DFT results

| compound | space group | case | functional | result |
|---|---|---|---|---|
| Ru | P6<sub>3</sub>/mmc, no. 194 | C atom adsorption on the (0001) surface, C at a mid-terrace fcc site, coordinated to 3 terrace Ru atoms, one C every 8.1 Å along the step direction, B-type step (close-packed, triangular microfacet), unreconstructed stepped (01-19) surface with alternating A/B steps and terraces averaging 10.5 Å wide | GGA-PBEsol | z − z(unrelaxed terrace) 1.03 Å; minimum C-Ru distance 1.92 Å |
| Cu | Fm-3m | adsorbed atomic O on the (111) surface, unreconstructed, with the B step (close-packed, with a triangular microfacet), on the vicinal (332) surface with terraces 11.7 Å wide, one O per 7.6 Å of step, with O in the terrace's middle, in an fcc hollow, bonded to 3 Cu of the terrace | GGA-PBEsol | z − z(unrelaxed terrace) 1.11 Å; minimum O-Cu distance 1.87 Å |
| Ni | Fm-3m, no. 225 | S atom adsorption on the (111) surface, stepped (557) face without reconstruction, close-packed A ledges with square microfacets, 12.0 Å terrace width, one S adatom per 7.3 Å of ledge, sitting in an hcp hollow halfway across the terrace and binding 3 terrace Ni atoms | GGA-PBEsol | z − z(unrelaxed terrace) 1.56 Å; minimum S-Ni distance 2.11 Å |
| Pd | Fm-3m, no. 225 | In solute atom at the (111) surface, unreconstructed vicinal (557), A-type steps, 13.4 Å terraces, In substituting for a mid-terrace surface Pd atom, one per 8.2 Å of step length | GGA-PBEsol | z − z(unrelaxed terrace) 0.18 Å; minimum In-Pd distance 2.74 Å |
| Pt | Fm-3m, no. 225 | Cu solute atom at the (111) surface, unreconstructed (332) vicinal face, close-packed B ledges with triangular microfacets, 12.8 Å terraces, Cu(ad) in an hcp hollow on the terrace, one per 8.3 Å of ledge | GGA-PBEsol | z − z(unrelaxed terrace) 1.88 Å; minimum Cu-Pt distance 2.47 Å |
| Mo | Im-3m, no. 229 | Cu solute atom at the (110) surface, one terrace-adsorbed Cu atom per 8.1 Å of ledge, on an unreconstructed vicinal (5 4 -1) face with ledges along [1-11] and terraces 11.5 Å across | GGA-PBEsol | z − z(unrelaxed terrace) 1.80 Å; minimum Cu-Mo distance 2.50 Å |